First-principles data

AuCaBi (space group F-43m, No. 216)
functional: LDA
electronic DOS in a window of about ±0.2 eV centered on the Fermi energy: 0.133 states/eV per atom